Calculated properties

CaCu4In in F-43m by r2SCAN meta-GGA → average Bader charge of Ca 1.31 e, average Bader charge of Cu -0.32 e, average Bader charge of In -0.01 e
intermetallic Hf2AuZn in P4/mmm, tetragonal by r2SCAN meta-GGA → average Bader charge of Hf 1.26 e, average Bader charge of Au -1.85 e, average Bader charge of Zn -0.67 e
CsTlGeBr4 in I4mm by r²SCAN+rVV10 → average Bader charge of Cs 0.85 e, average Bader charge of Tl 0.73 e, average Bader charge of Ge 0.99 e, average Bader charge of Br -0.64 e
AgHg2InSe4 in Cm by r²SCAN+rVV10 → average Bader charge of Ag 0.32 e, average Bader charge of Hg 0.42 e, average Bader charge of In 1.13 e, average Bader charge of Se -0.58 e
intermetallic YFe2Co in R-3m, rhombohedral by r2SCAN meta-GGA → average Bader charge of Y 1.51 e, average Bader charge of Fe -0.41 e, average Bader charge of Co -0.70 e
intermetallic ScZrTi in P-6m2, hexagonal by r2SCAN meta-GGA → average Bader charge of Sc 0.94 e, average Bader charge of Zr 0.11 e, average Bader charge of Ti -1.05 e
Sr6IrSb2 in P-62m by r²SCAN+rVV10 → average Bader charge of Sr 1.23 e, average Bader charge of Ir -3.12 e, average Bader charge of Sb -2.13 e
nickel platinum oxide NiPtO4 in I4_1md, tetragonal by r²SCAN+U → average Bader charge of Ni 1.50 e, average Bader charge of Pt 1.91 e, average Bader charge of O -0.85 e
K2Mn3O7 in P-1 by r²SCAN+U → average Bader charge of K 0.86 e, average Bader charge of Mn 1.98 e, average Bader charge of O -1.10 e
intermetallic Mg3Hf5 in Pmm2, orthorhombic by r2SCAN meta-GGA → average Bader charge of Mg 1.20 e, average Bader charge of Hf -0.69 e
KO3 in I4/mcm by r2SCAN meta-GGA → average Bader charge of K 0.88 e, average Bader charge of O -0.29 e
AgNb(PO4)2 in C2/m, monoclinic by r2SCAN meta-GGA → average Bader charge of Ag 0.74 e, average Bader charge of Nb 3.02 e, average Bader charge of P 3.90 e, average Bader charge of O -1.44 e
SrCu2GeS4 in P3_221, trigonal by r2SCAN meta-GGA → average Bader charge of Sr 1.58 e, average Bader charge of Cu 0.50 e, average Bader charge of Ge 1.38 e, average Bader charge of S -0.99 e
intermetallic Ru2ZrGa in P4/mmm, tetragonal by r2SCAN meta-GGA → average Bader charge of Ru -0.97 e, average Bader charge of Zr 1.58 e, average Bader charge of Ga 0.36 e
MgCo5(P2O7)4 in P1 by r²SCAN+U → average Bader charge of Mg 1.79 e, average Bader charge of Co 1.75 e, average Bader charge of P 3.88 e, average Bader charge of O -1.49 e
Nb2PdSe2S4 in C2/m by r²SCAN+rVV10 → average Bader charge of Pd 0.28 e, average Bader charge of Nb 1.82 e, average Bader charge of Se -0.61 e, average Bader charge of S -0.67 e